{"compound": "WCoGe (tungsten cobalt germanide)", "space_group": "P-62m, hexagonal", "system": "magnetic ordering: ferromagnetic", "method": "GGA-PBE", "volume [Å³ per atom]": 13.6}
{"compound": "AgBiCl4 (silver bismuth chloride)", "system": "two-dimensional structure, uniaxially strained by +4% along a shortest lattice vector", "method": "GGA-PBE", "energy relative to the unstrained cell [meV/atom]": 5.818, "uniaxial stress, positive in tension [N/m]": 0.862}